At the r²SCAN+rVV10 level, the etch step Cl2(g) → Cl (on 1 O and 1 Ti) + Cl (on 1 Ti), with the surface's Ti-O parted (Cl2 breaking its Cl-Cl bond) on anatase TiO₂(001) without adsorbates (cell area 1.28 nm²) (remark: the saddle covers only a later part of the step; the surface is metastable, as it has a lower form) shows a Bader charge of the reacting Ti atom in the activated complex of 2.26 e and a Bader charge of the reacting O atom in the activated complex of -0.84 e.
According to r²SCAN+rVV10, the reaction H2S → SH* + H* (dissociative adsorption) on bare TiN(100) surface (surface supercell of 1.16 nm²) (remark: its electronic state is in doubt) has a net charge of the reacting Ti atom from Bader analysis of the transition state of 1.84 e, a net charge of the reacting N atom from Bader analysis of the transition state of -1.75 e, a net charge of the reacting S atom from Bader analysis of the transition state of -0.37 e and a net charge of the reacting H atom from Bader analysis of the transition state of 0.27 e.